DFT results

We ran LAK + a wind-force scattering model on the exchange of a host Al atom with a neighboring Al vacancy in AuAl (P21/m) (initial site Al 2e (first neighbor Au, 2.59 Å), final site equivalent by symmetry, jump distance 3.43 Å, fractional Δx = 0, Δy = -1, Δz = 0, lattice angle β = 92°) (remark: the same calculation in r2SCAN missed its lab check) and found that its wind effective charge–resistivity product K for current along the hop direction (negative if the atom is pushed with the electrons) is -80 μΩ-cm.